Bi solute at the Σ9(114)[11̄0] STGB in fcc Cu, substituted for the most compressed Cu atom, one solute atom per 1.08 nm² of grain boundary by r2SCAN meta-GGA (remark: this method missed its lab check) → segregation energy from a substitutional site in bulk Cu (negative if bound) -0.05 eV